Simulation summary

pristine (100) surface of TiN, reaction AlMe3 → C3H8Al* + H* (by C-H scission, on the surface's metal atoms; AlMe3 = trimethylaluminium), 1.16 nm² cell, gas at 10 Pa / transition-state theory on rev-vdW-DF2//r²SCAN+rVV10 (remark: this method missed its lab check on sticking probabilities; assumes that the H is carried off) / log10(net TOF / s⁻¹) at 150 °C, without competing reactions -8.0 / log10(net TOF / s⁻¹) at 250 °C, without competing reactions -4.1 / log10(net TOF / s⁻¹) at 350 °C, without competing reactions -2.6 / log10(net TOF / s⁻¹) at 450 °C, without competing reactions -2.5
amorphous SiO₂ with 4.1 OH/nm², reaction O-H* + Ru(C6H6)(chd) → O-Ru(C6H6)(chd·H)* (Ru(C6H6)(chd) = (benzene)(1,3-cyclohexadiene)ruthenium) at a full inhibitor layer of (dimethylamino)trimethylsilane (bound by SiMe3(NMe2) + H* → SiC3H9* + C2H7N; 2.8 per nm²), 1.45 nm² cell, gas at 10 Pa / transition-state theory on r²SCAN+rVV10 (remark: not checked against measurements; a spectator ligand has slipped on or left its metal; one patch of a glass that a learned potential made; the product can fall back, so it assumes a further step that takes 1 s; the slab has a lower form; with estimated vibrations) / log10(net TOF / s⁻¹) at 150 °C, without competing reactions -44.3 / log10(net TOF / s⁻¹) at 250 °C, without competing reactions -38.8 / log10(net TOF / s⁻¹) at 350 °C, without competing reactions -35.0
a-Si₃N₄ slab terminated by NH₂ (4.3 nm⁻²) and NH (4.3 nm⁻²), reaction Ru(PhEt)(Et-chd) → Ru(PhEt)* + Et-chd (Ru(PhEt)(Et-chd) = (1-ethyl-1,4-cyclohexadiene)(ethylbenzene)ruthenium), 1.16 nm² cell, gas at 10 Pa / transition-state theory on HSE06-D3(BJ)//r²SCAN+rVV10 (remark: r2SCAN+rVV10 missed its lab check on sticking probabilities; a lower path may exist; an approximate top, which may be no true saddle; crowded by its periodic images; its edge-sharing tetrahedra may be unusually reactive; one patch of a glass that a learned potential made; the slab has a lower form) / log10(net TOF / s⁻¹) at 150 °C, without competing reactions -10.8 / log10(net TOF / s⁻¹) at 250 °C, without competing reactions -8.1 / log10(net TOF / s⁻¹) at 350 °C, without competing reactions -6.5 / log10(net TOF / s⁻¹) at 450 °C, without competing reactions -5.4
bare Ru(0001), reaction Hf(NMe2)4 → C8H23HfN4* + H* (by C-H scission; Hf(NMe2)4 = tetrakis(dimethylamido)hafnium) at a full inhibitor layer of methanesulfonic acid (bound by MeSO3H → CH3SO3* + ½ H2; 5.7 per nm²), less one molecule per cell,, 1.57 nm² cell, gas at 10 Pa / transition-state theory on r²SCAN+rVV10 (remark: not checked against measurements; a product has no bond to the surface, and might desorb; assumes that the H is carried off; the inhibitors move aside, over an unknown barrier; with estimated vibrations) / log10(net TOF / s⁻¹) at 150 °C, without competing reactions 2.0 / log10(net TOF / s⁻¹) at 250 °C, without competing reactions 0.3 / log10(net TOF / s⁻¹) at 350 °C, without competing reactions -0.8
bare Mo(110), reaction MoCp2H2 → MoH(C5H5)2* + H* (MoCp2H2 = bis(cyclopentadienyl)dihydridomolybdenum) at a full inhibitor layer of aniline (bound by aniline → C6H6N* + ½ H2; 2.6 per nm²), 1.54 nm² cell, gas at 10 Pa / transition-state theory on r²SCAN+rVV10 (remark: not checked against measurements; a spectator ligand has slipped on or left its metal; assumes that the H is carried off; from a constrained structure, not a true saddle; the inhibitors move aside, over an unknown barrier; with estimated vibrations) / log10(net TOF / s⁻¹) at 150 °C, without competing reactions -25.9 / log10(net TOF / s⁻¹) at 250 °C, without competing reactions -21.3 / log10(net TOF / s⁻¹) at 350 °C, without competing reactions -18.1
amorphous Al₂O₃ with 7.2 OH/nm², reaction C2H5S* + H2 → EtSH + H* at a full inhibitor layer of ethanethiol (bound by EtSH + OH* → C2H5S* + H2O; 4.5 per nm²), 1.11 nm² cell, gas at 10 Pa / transition-state theory on HSE06-D3(BJ)//r²SCAN+rVV10 (remark: r2SCAN+rVV10 missed its lab check on layers' densities and losses; an approximate top, which may be no true saddle; one patch of a glass that a learned potential made; the slab has a lower form) / log10(net TOF / s⁻¹) at 150 °C, without competing reactions -15.1 / log10(net TOF / s⁻¹) at 250 °C, without competing reactions -11.8 / log10(net TOF / s⁻¹) at 350 °C, without competing reactions -9.6 / log10(net TOF / s⁻¹) at 450 °C, without competing reactions -7.9
amorphous TiO₂ with 4.1 OH/nm², reaction [C5H7O2]* + Ru(tmm)(CO)3 → [C5H7O2]Ru(tmm)(CO)2* + CO (Ru(tmm)(CO)3 = tricarbonyl(trimethylenemethane)ruthenium) at a full inhibitor layer of acetylacetone (enol) (bound by Hacac + OH* → C5H7O2* + H2O; 2.0 per nm²), 1.46 nm² cell, gas at 10 Pa / transition-state theory on r²SCAN+rVV10 (remark: not checked against measurements; one patch of a glass that a learned potential made; with estimated vibrations) / log10(net TOF / s⁻¹) at 150 °C, without competing reactions -14.1 / log10(net TOF / s⁻¹) at 250 °C, without competing reactions -11.6 / log10(net TOF / s⁻¹) at 350 °C, without competing reactions -9.9
W(110) (clean surface), reaction Hf(NO3)4 → HfN4O12* (with its ring open) at a full inhibitor layer of aniline (bound by aniline → C6H6N* + ½ H2; 2.0 per nm²), less one molecule per cell,, 1.48 nm² cell, gas at 10 Pa / transition-state theory on r²SCAN+rVV10 (remark: not checked against measurements; an upper limit; other bonds change too; the adsorbed precursor is ionized, so this holds only at about one per cell; with estimated vibrations) / log10(net TOF / s⁻¹) at 150 °C, without competing reactions 4.1 / log10(net TOF / s⁻¹) at 250 °C, without competing reactions 4.0 / log10(net TOF / s⁻¹) at 350 °C, without competing reactions 4.0
amorphous HfO₂ with 6.7 OH/nm², reaction O-H* + Ru(PhEt)(Et-chd) → O-Ru(Et-chd)(PhEt·H)* (Ru(PhEt)(Et-chd) = (1-ethyl-1,4-cyclohexadiene)(ethylbenzene)ruthenium), 1.19 nm² cell, gas at 10 Pa / transition-state theory on optB88-vdW//r²SCAN+rVV10 (remark: r2SCAN+rVV10 missed its lab check on sticking probabilities; a lower path may exist; crowded by its periodic images; one patch of a glass that a learned potential made; the product can fall back, so it assumes a further step that takes 1 s; with estimated vibrations) / log10(net TOF / s⁻¹) at 150 °C, without competing reactions -12.5 / log10(net TOF / s⁻¹) at 250 °C, without competing reactions -11.4 / log10(net TOF / s⁻¹) at 350 °C, without competing reactions -12.2 / log10(net TOF / s⁻¹) at 450 °C, without competing reactions -12.8
hydroxylated m-ZrO₂(1̄11) surface (4.5 bridging OH/nm²), reaction O-H* + Hf(OtBu)4 → O-Hf(OtBu)3* + tBuOH (Hf(OtBu)4 = tetrakis(tert-butoxo)hafnium), 1.33 nm² cell, gas at 10 Pa / transition-state theory on HSE06-D3(BJ)//r²SCAN+rVV10 (remark: r2SCAN+rVV10 missed its lab check on sticking probabilities; includes a rearrangement of the surface) / log10(net TOF / s⁻¹) at 150 °C, without competing reactions 4.1 / log10(net TOF / s⁻¹) at 250 °C, without competing reactions 4.0 / log10(net TOF / s⁻¹) at 350 °C, without competing reactions 4.0 / log10(net TOF / s⁻¹) at 450 °C, without competing reactions 4.0
Cu(111) (clean surface), reaction Hf(NEtMe)4 → C12H31HfN4* + H* (by C-H scission; Hf(NEtMe)4 = tetrakis(ethylmethylamido)hafnium) at a full inhibitor layer of 3-hexyne (bound by hexyne → C6H9* + ½ H2; 2.7 per nm²), less one molecule per cell,, 1.48 nm² cell, gas at 10 Pa / transition-state theory on r²SCAN+rVV10 (remark: not checked against measurements; a product has no bond to the surface, and might desorb; assumes that the H is carried off; the inhibitors move aside, over an unknown barrier; with estimated vibrations) / log10(net TOF / s⁻¹) at 150 °C, without competing reactions -5.0 / log10(net TOF / s⁻¹) at 250 °C, without competing reactions -4.9 / log10(net TOF / s⁻¹) at 350 °C, without competing reactions -4.8